HSE06 hybrid DFT predicts that a (100)-oriented surface of SnNi3 (No. 139) (thickness t = 3.8 Å) has a work function of 4.60 eV.
GGA-PBEsol predicts that a substitutional gallium impurity at the cobalt site (site 2 of 2) in Co2Fe4Mn (No. 42) (x_Ga = 12.5%) has a density of states within about 0.4 eV of the Fermi level of 1.099 states/eV per atom, a spin polarisation near the Fermi level of -3.20 %, a net spin moment of the cell of 50.47 μB and a largest spin moment on one atom of 2.537 μB.
DFT-LDA gives a substitutional zinc impurity at the gallium site in Al2Ga2AsSb3 (No. 115) (1-in-8 replacement) (remark: doubtful: it includes the strain energy of another functional's geometry) a substitution energy of 0.79 eV.
GGA-PBEsol predicts that a (010)-oriented surface of BiAgBaTe3 (No. 11) (thickness t = 9.0 Å) has an ionization energy of 4.70 eV.
r2SCAN meta-GGA gives the neutral antimony self-interstitial in NpSbSe (No. 129) (24-atom supercell, referenced to the pure elements) (remark: doubtful: it includes the strain energy of another functional's geometry) a formation energy of 3.46 eV.
HSE06 hybrid DFT gives a (10-10)-oriented surface of Cu6Y2Ca (No. 191) (thickness t = 6.3 Å) (remark: doubtful) a density of states within about 0.2 eV of the Fermi level of 0.589 states/eV per atom.
PBEsol+SOC gives FeRu2Ta (No. 225) a net magnetic moment of 1.14 μB/atom.
HISS predicts that Zn2AgMg (No. 119) has a density of states within about 0.2 eV of the Fermi level of 0.191 states/eV per atom and a mean Fermi velocity of 13.26 10⁵ m/s.
r2SCAN meta-GGA gives a (11-20)-oriented film of NiCo2Si3 (~8 Å slab cut parallel to {110} of the cubic parent structure, with Mn occupying the outermost Co sites) a density of states within about 0.2 eV of the Fermi level of 0.606 states/eV per atom.
optB88-vdW predicts that a substitutional palladium impurity at the aluminum site (6-fold site) in delta-Ni2Al3 (1-in-18 replacement) has a density of states within about 0.4 eV of the Fermi level of 0.374 states/eV per atom.
r2SCAN+SOC gives a (0001)-oriented surface of Ag2Pt3 (No. 166) (thickness t = 11.7 Å) a density of states within about 0.2 eV of the Fermi level of 0.508 states/eV per atom.
HSE06 hybrid DFT predicts that Mo4VGe3 (No. 140) has a density of states within about 0.4 eV of the Fermi level of 0.434 states/eV per atom.
GGA-PBEsol gives a substitutional lead impurity at the silver site in SnCuAg (No. 216) (1-in-8 replacement) a substitution energy of 0.17 eV.
vdW-DF3-opt1 gives a substitutional arsenic impurity at the silicon site (site 2 of 4) in Sn2GeSi2 (No. 1) (1-in-12 replacement) (remark: doubtful: it includes the strain energy of another functional's geometry) a substitution energy of 0.25 eV.
r2SCAN+D3(BJ) gives a two-dimensional crystal of Ga2SeS (No. 164) (1-layer slab) a cleavage energy of 0.27 J/m2.
GGA-PBEsol gives Fe2TiZrH2 (No. 12) a volume of 10.0 Å³/atom.
GGA-PBEsol gives W2BC2 (No. 44) a density of states within about 0.4 eV of the Fermi level of 0.413 states/eV per atom.
HSEsol gives a (10-10)-oriented surface of CuMgAs (No. 186) (thickness t = 7.1 Å) a computed smallest direct gap of 0.703 eV.
HSE06 hybrid DFT predicts that AlNi2Hf2Sb (No. 122) has a mean electron effective mass of 0.40 m_e.
HSE06 hybrid DFT gives Al5NiLa3 (No. 189) a formation energy of -0.52 eV/atom.
GGA-PBEsol predicts that a neutral missing tungsten atom in VW2Ta2C5 (No. 139) (50-atom supercell, referenced to the pure elements) has a formation energy of 1.76 eV.
GGA-PBEsol predicts that Ga2Ag2MgSr (No. 164) has a bulk modulus of 58 GPa.
HSE06 hybrid DFT gives a (11-20)-oriented film of ZnTaTiC (around 9 Å in thickness, indices relative to the ordered structure's axes, outermost Ti exchanged for Zr) a density of states within about 0.2 eV of the Fermi level of 0.378 states/eV per atom.
HSE06 hybrid DFT gives a neutral missing palladium atom (site 2 of 4) in Pd9TiMg2 (No. 123) (48-atom supercell) a density of states within about 0.4 eV of the Fermi level of 0.581 states/eV per atom.
r2SCAN+SOC gives a (11-20)-oriented surface of MoVTaC2 (No. 160) (thickness t = 9.1 Å) a surface energy of 3.18 J/m2.
MS-B86bl gives a (10-10) film of Y3PSe2 (about 14 Å thick ({211} on the underlying cubic axes), with Sc for the outermost Y) a density of states within about 0.2 eV of the Fermi level of 0.419 states/eV per atom.
HSE06 hybrid DFT gives Ag substituting for Mg in Mg2Cu3P (P63/mmc) (1 in 12) a density of states within about 0.4 eV of the Fermi level of 0.151 states/eV per atom.
GGA-PBEsol predicts that a (010)-oriented surface of CuNiZr2 (No. 11) (thickness t = 8.3 Å) has a work function of 3.92 eV.
r2SCAN meta-GGA predicts that a (010)-oriented surface of PdTiSi (No. 62) (thickness t = 3.7 Å) has a surface energy of 2.06 J/m2.
r2SCAN+rVV10 predicts that a (001)-oriented surface of Ni3Ru4 (No. 12) (thickness t = 7.6 Å) has a computed band gap of 0.00 eV.
PBE0-1/3 gives AlZn2CuS4 (No. 121) a computed widest gap near the Fermi level of 4.474 eV and a computed gap between filled and empty levels of 4.474 eV.
DFT-LDA predicts that a (11-20)-oriented surface of ScSe (scandium monoselenide) (No. 194) (thickness t = 7.5 Å) has a work function of 3.50 eV.